Calculated properties

At the r2SCAN level, the (310) surface of Mn3GeC in Pm-3m shows a work function of 4.21 eV.
At the r2SCAN level, MnLaSb2 in P4/nmm shows a density of 6.78 g/cm³, an energy above competing phases of 27 meV/atom, a cohesive energy of 3.92 eV/atom and a states at Fermi level of 0.22 per eV per atom.
At the HSE06 level, BiAs3O6 in Pc shows a net magnetic moment of 0.00 μB per atom.
According to r²SCAN+U, MoSi2O7 in P4/mnc has a density of 2.68 g/cm³ and an energy above competing phases of 46 meV/atom.
At the r2SCAN level, Al3BN4 in Pmn21 shows a shear modulus of 158 GPa and a Young's modulus of 389 GPa.
At the r2SCAN level, SrLi2Br4 in C2/m shows a shear modulus of 6 GPa and a Young's modulus of 16 GPa.
At the r²SCAN+rVV10 level, In3Zr2K in I4/mmm shows a net magnetic moment of 0.00 μB per atom.
According to HSE06, K15BaO(CN2)7(OH) in Cm has a computed band gap with spin-orbit coupling of 4.59 eV.
According to r²SCAN+rVV10, CdIn4As4Te in C2/m has a volume of 29.1 Å³ per atom.
According to r2SCAN, GaMo5 in P-3m1 has a density of 9.87 g/cm³, an energy above competing phases of 128 meV/atom, a cohesive energy of 5.15 eV/atom and a states at Fermi level of 0.59 per eV per atom.
According to r²SCAN+U, Li15CuNi4P8O32 in P1 (remark: the magnetic order is undecided) has a largest atomic moment of 1.69 μB, a magnetisation of 0.14 T and a lead of parallel spins over the best other order of 0.0 meV per magnetic atom.
According to r2SCAN, the (12-2) surface of Mg15HfBeSi15As24P8 in P1 has a surface energy of 0.78 J/m².